Relaxed structures from a DFT study of cleavage through a sheet of Ge on Si sites in the (111) plane of Si (Fd-3m); 7.8 Ge per nm² or 1 per primitive cell of the plane, neutral cell, cut between atomic planes 2.36 Å apart

They can include metastable forms, forms that only their symmetry keeps from distorting, and reference structures, such as a clean host or a free molecule. Many lattices were held, and may come from another functional. Learned potentials proposed many of the starting structures, and made any amorphous part.

A slab (1 Ge and 11 Si atoms, net moment 2 μB), relaxed in r2SCAN with the first 4 atoms held:
12
Lattice="3.8467 0 0 1.9233 3.3313 0 0 0 29" pbc="T T F"
Si 5.767 3.33 12.532
Si 1.921 1.109 13.317
Si 1.921 1.109 15.672
Si 3.844 2.22 16.458
Si 1.921 1.109 6.33
Si 3.844 2.22 7.023
Si 3.844 2.22 9.4
Si 5.767 3.33 10.175
Si 3.844 2.22 18.816
Si 5.767 3.33 19.585
Ge 5.767 3.33 22.016
Si 1.921 1.109 22.783

A slab (1 Ge and 11 Si atoms, net moment 2 μB), relaxed in r2SCAN with the first 4 atoms held:
12
Lattice="3.8467 0 0 1.9233 3.3313 0 0 0 29" pbc="T T F"
Si 0 0 12.532
Si 1.924 1.111 13.317
Si 1.924 1.111 15.672
Si 3.847 2.221 16.458
Si 1.924 1.111 6.33
Si 3.847 2.221 7.022
Si 3.847 2.221 9.399
Si 0 0 10.174
Si 3.847 2.221 18.815
Si 0 0 19.589
Si 0 0 21.959
Ge 1.924 1.111 22.718

A periodic cell of the crystal with a sheet of the guest (1 Ge and 11 Si atoms), relaxed in r2SCAN with its height free:
12
Lattice="3.8467 0 0 1.9233 3.3313 0 0 0 18.9179" pbc="T T T"
Si 1.937 1.119 1.23
Si 3.86 2.229 2.008
Si 3.86 2.229 4.365
Si 0.013 0.008 5.149
Si 0.012 0.008 7.504
Si 1.935 1.118 8.289
Si 1.933 1.117 10.645
Si 3.856 2.227 11.429
Si 3.855 2.227 13.784
Si 0.009 0.006 14.568
Si 0.014 0.009 16.917
Ge 1.938 1.12 17.747
